Computed values

* the reactant complex of the gas-phase ligand exchange Ta(CH3)3Cl2 + SiCl(CH3)3 → Ta(CH3)2Cl3 + Si(CH3)4, singlet: ωB97X-D3(BJ) entropy at 298 K and 1 bar relative to the separated reactants -161.3 J/(mol K), total Hirshfeld charge on the first reactant's atoms -0.07 e
* reactant complex of the gas-phase reaction Ru(C2H5)Cp(CO)2 + SiF(OH)(OSiH3)2 → Ru(OSiF(OSiH3)2)Cp(CO)2 + C2H6, singlet; second reactant: a molecular model of a silanol beside a fluoride; surface modeled: silica: ωB97X-D3(BJ) entropy at 298 K and 1 bar relative to the separated reactants -201.2 J/(mol K), total Hirshfeld charge on the first reactant's atoms 0.12 e
* protonolysis intermediate (Mo(CH2CHCH2)4 + HI → Mo(CH2CHCH2)3I + CH3CHCH2, gas phase), singlet PES, new H–C bond alongside the initial Mo–C bond, without any other reacting bonds: ωB97X-D3(BJ) entropy at 298 K and 1 bar relative to the separated reactants -125.9 J/(mol K), Mo-H distance (additional bond between the two reactants) 2.11 Å, Mo-H Mayer bond order (additional bond between the two reactants) 0.18, total Hirshfeld charge on the first reactant's atoms 0.62 e
* product complex of the gas-phase protolysis MoH2(EtCp)2 + N2H4 → MoH2(NH2NH)(EtCp) + EtCpH, singlet; EtCpH: 1-ethylcyclopentadiene: ωB97X-D3(BJ) entropy at 298 K and 1 bar relative to the separated reactants -186.3 J/(mol K), total Hirshfeld charge on the first reactant's atoms -0.04 e